DFT-HSE06 run on an N vacancy near the interface of Si3N4 on the polar faces of Al0.25Ga0.75N, 1.4 Å into the amorphous Si3N4 from interface 2, the N face, (000-1), of Al0.25Ga0.75N against Si3N4, at a site bonded to 3 Si (remark: one site in one model; a metastable level; this method missed its lab check; includes rebonding) finished: optical (vertical) defect level for charge 0 → +1, referenced to the valence band edge of Al0.25Ga0.75N = 1.44 eV, Franck-Condon relaxation energy in charge state +1 after the vertical transition from 0 = 2.09 eV, 1D configuration coordinate offset ΔQ, charge states +1/0 = 8.1 amu^½ Å
DFT-HSE06 run on V_O near the Al2O3/Al0.25Ga0.75N(0001) interface, interface 1, Al0.25Ga0.75N (0001) (Ga face)/amorphous Al2O3, d = 4.8 Å into the Al2O3, site bonded to 3 Al atoms (remark: one site in one model; a nearby site is lower; a lower state of another sort isn't counted; not converged with the cell's size; a lower structure may be missing; this method missed its lab check; includes rebonding) finished: optical (vertical) defect level for charge +1 → +2, referenced to the valence band edge of Al0.25Ga0.75N = 0.45 eV, Franck-Condon relaxation energy in charge state +2 after the vertical transition from +1 = 1.93 eV, 1D configuration coordinate offset ΔQ, charge states +2/+1 = 19.5 amu^½ Å